Simulation summary

rev-vdW-DF2 predicts that incoming I atom adsorbed on Ru(0001) with 5.9 I per nm² already on the surface (cell cross-section 1.02 nm^2) (remark: this method missed its lab check on clean surfaces) has an adsorption energy E_ads (negative = bound) of -2.63 eV and an E_ads − E_ads(clean surface), positive if weaker of 1.07 eV. RPBE-D3//r2SCAN+rVV10 gives SiMe3(NHSiMe3) adsorbed on bare α-quartz SiO2(0001), closed by siloxane bridges (0.70 intact molecules per nm²) (remark: not checked against measurements) an adsorption energy (negative if bound) of -0.56 eV. r2SCAN+rVV10//rev-vdW-DF2 gives N2H4(ads) on Rh(111) with an initial acetylacetonate coverage of 1.3 per nm² (1.57 nm² cell, acac: acetylacetonate) (remark: the same calculation in rev-vdW-DF2 missed its lab check on clean surfaces; the slab's lower magnetic state isn't used) an adsorption energy E_ads (negative = bound) of -2.02 eV. rev-vdW-DF2 gives CoH(PF3)4 on Co/Si-terminated CoSi(100) with 15.4 preadsorbed Si atoms per nm² (cell cross-section 1.56 nm^2) (remark: this method missed its lab check on clean surfaces; the layer is metastable) an adsorption energy E_ads (negative = bound) of -0.67 eV and an E_ads − E_ads(clean surface), positive if weaker of 0.05 eV. r2SCAN+rVV10 gives HF adsorbed on chlorinated α-Al2O3(0001), with 5.1 terminal Cl and 5.1 bridging OH per nm² (0.73 intact molecules per nm²) (remark: not checked against measurements) an adsorption energy (negative if bound) of -0.52 eV. rev-vdW-DF2 gives CF2 adsorbate on the clean (110) surface of molybdenum (0.89 intact molecules per nm²) (remark: the same calculation in r2SCAN+rVV10 missed its lab check; at best metastable, as a reacted form is lower in r2SCAN+rVV10) an adsorption energy (negative if bound) of -2.48 eV. ωB97M-V//r2SCAN+rVV10 predicts that H2S adsorbed on hydroxylated m-HfO2(001), 7.6 bridging OH nm⁻² (0.95 intact molecules per nm²) (remark: not checked against measurements) has an adsorption energy (negative if bound) of -0.62 eV. RPBE-D3//r2SCAN+rVV10 gives Hf(NEtMe)4 adsorbed on amorphous Si3N4 with 4.3 NH2 and 4.3 NH per nm² (0.43 intact molecules per nm²) (remark: not checked against measurements; partly dissociated, with a bond stretched by over 18%; one small patch, and a learned potential made the glass; the surface is metastable, as it has a lower form; a bond of the surface opens) an adsorption energy (negative if bound) of -1.43 eV. CCSD(T)-corrected RPA+rSE//r2SCAN+rVV10 predicts that SiH4 adsorbed on diamond(100)-(2×1) with one H on each dimer atom (0.99 intact molecules per nm²) (remark: not checked against measurements) has an adsorption energy (negative if bound) of -0.15 eV. optB88-vdW//rev-vdW-DF2 gives IrCp(CO)2 adsorbed on Ir(111) (remark: the same calculation in rev-vdW-DF2 missed its lab check) an adsorption energy E_ads (negative = bound) of -3.45 eV and a ΔE_form (ref. Ir(s), CH4(g), H2O(g), H2(g)) of 6.67 eV. optB88-vdW//rev-vdW-DF2 gives SiF2I2 adsorbed on the Si-terminated CoSi2(111) surface (remark: the same calculation in rev-vdW-DF2 missed its lab check) an adsorption energy E_ads (negative = bound) of -0.59 eV and a formation energy referenced to gas-phase HF, SiH4, HI and H2 of -4.49 eV. ωB97M-V//r2SCAN+rVV10 gives RuO4 on am-InGaZnO4 with a surface OH concentration of 6.9×10¹⁴ cm⁻² (0.86 intact molecules per nm²) (remark: not checked against measurements; one small patch, and a learned potential made the glass; the surface is metastable, as it has a lower form) an adsorption energy (negative if bound) of -0.74 eV.